Simulation summary

* S$_{8}$Ta$_{5}$ (C2/m), two-dimensional crystal, layer count 1: rev-vdW-DF2 density of states within about 0.2 eV of the Fermi level 0.290 states/eV per atom
* (110) MoTaW$_{2}$ surface (Fm-3m), 9.0 Å thick film: HSE03+SOC (remark: doubtful) density of states within about 0.2 eV of the Fermi level 0.562 states/eV per atom
* A15 V3Pd (Pm-3n), Mn substituting for V, 1 in 24: DFT (PBEsol) (remark: doubtful) net spin moment of the cell 2.495 μB
* (10-10) IrV$_{3}$Zr$_{2}$ surface (P6$_{3}$/mmc), 13.3 Å thick film: DFT (PBEsol) work function 3.8 eV